DFT results

According to r2SCAN+rVV10, Nd4Ge2SeS [I-4m2] (remark: 4f moments left out) has a net spin moment of 0.00 Bohr magnetons per atom.